Pb7 S4 Se3 (R-3m, #166); SevenNet-0 (machine-learned potential); ΔHf -0.6 eV atom⁻¹
Sr3P4 (Fdd2); SevenNet-0 (machine-learned potential); ΔHf -1.0 eV atom⁻¹
Au1 In2 Ni3 (I4mm, #107); DFT (r2SCAN) (remark: doubtful: it includes the strain energy of another functional's geometry); ΔHf 0.0 eV atom⁻¹
Ag1 Al4 Cu1 Ni2 (P4/mmm, #123); DFT-LDA; ΔHf -0.4 eV atom⁻¹
Bi1 Fe1 K1 La1 O6 (F-43m, #216); PW91 (remark: doubtful: it includes the strain energy of another functional's geometry); ΔHf -1.7 eV atom⁻¹
Hf1 N3 Ti1 Zr1 (P-6m2, #187); DFT-LDA (remark: doubtful: it includes the strain energy of another functional's geometry); ΔHf -2.3 eV atom⁻¹
Re3 S4 Se4 Sn1 (Pmm2, #25); vdW-DF-cx; ΔHf -0.3 eV atom⁻¹
Cd1 Co4 O5 (Cm, #8); DFT (PBE) (remark: doubtful: it includes the strain energy of another functional's geometry); ΔHf -0.7 eV atom⁻¹
Sb2 Sc2 Se1 Te5 (Cm, #8); PBE+D3(BJ); ΔHf -0.6 eV atom⁻¹
Re3Ga (Cmcm); DFT (PBEsol); ΔHf 0.1 eV atom⁻¹
Ca2 O6 Ti1 Zr1 (P4/mmm, #123); AM05 (remark: doubtful: it includes the strain energy of another functional's geometry); ΔHf -3.2 eV atom⁻¹
Ba1 O6 Sr1 Ti2 (P4/mmm, #123); DFT (r2SCAN); ΔHf -3.5 eV atom⁻¹
Ga2 Pb2 Sr1 Zr1 (Amm2, #38); DFT (PBEsol) (remark: doubtful: it includes the strain energy of another functional's geometry); ΔHf -0.3 eV atom⁻¹
Bi1 Ga1 (Pm-3m, #221); DFT (PBEsol); ΔHf 0.1 eV atom⁻¹
MgAu4Sn (F-43m); DFT (PBEsol) (remark: doubtful: it includes the strain energy of another functional's geometry); ΔHf -0.2 eV atom⁻¹
Mn3 Si1 (Fm-3m, #225); DFT (r2SCAN) (remark: doubtful: it includes the strain energy of another functional's geometry); ΔHf -0.1 eV atom⁻¹ [experiment: formation enthalpy -110.5 kJ/mol (cubic, 298 K)]
Al2 C5 Ta3 (C2/m, #12); rVV10 (remark: doubtful: it includes the strain energy of another functional's geometry); ΔHf -0.2 eV atom⁻¹
thiospinel CuCr2S4, initial structure: Fd-3m; MS2 (remark: doubtful: it includes the strain energy of another functional's geometry); ΔHf -0.8 eV atom⁻¹
ordered AgCl0.5Br0.5 (Imma, #74); PBE+D3(BJ) (remark: doubtful: it includes the strain energy of another functional's geometry); ΔHf -0.5 eV atom⁻¹
Ti2PdAu (Pmm2); MACE-MPA-0 (machine-learned potential); ΔHf -0.4 eV atom⁻¹
F6 La1 Lu1 (P2/m, #10); LAK; ΔHf -4.5 eV atom⁻¹
Sn6C5Ge (Pmm2); DFT (PBEsol); ΔHf 0.7 eV atom⁻¹
S2 Sn1 Zn1 (P-6m2, #187); rev-vdW-DF2; ΔHf -0.5 eV atom⁻¹
Li1 Si2 (P-3m1, #164); WC; ΔHf 0.0 eV atom⁻¹
ordered Ti0.5Hf0.5Se2 (P-3m1, #164); PET-MAD-S 1.6 (machine-learned potential) (remark: doubtful: it includes the strain energy of another functional's geometry); ΔHf -1.4 eV atom⁻¹
C1 Hf1 N1 Zr1 (P3m1, #156); DFT (r2SCAN) (remark: doubtful: it includes the strain energy of another functional's geometry); ΔHf -1.4 eV atom⁻¹
Al1 K1 O2 (Fd-3m, #227); DFT (PBEsol); ΔHf -2.5 eV atom⁻¹ [experiment: Al1 K1 O2 (Pbca): formation enthalpy -1141 kJ/mol (298 K)]
Nb2 O5 (Pbam, #55); DFT (PBEsol); ΔHf -2.7 eV atom⁻¹ [experiment: Nb2 O5 (phase not stated): formation enthalpy -1940 kJ/mol (298 K)]
Mg8Ni4C (Fd-3m); DFT (PBE); ΔHf -0.1 eV atom⁻¹
Cu1 Ta1 (Pm-3m, #221); LAK; ΔHf 0.2 eV atom⁻¹
Co2 Ru1 Si8 Ti1 (Pmmm, #47); DFT (PBEsol); ΔHf -0.5 eV atom⁻¹
C3 Hf2 Ta1 (I4/mmm, #139); DFT-LDA; ΔHf -0.9 eV atom⁻¹